{"formula": "potassium silver carbonate (KAgCO3)", "sg": "Pcca", "xc": "r2SCAN", "formation energy [eV/atom]": -1.45}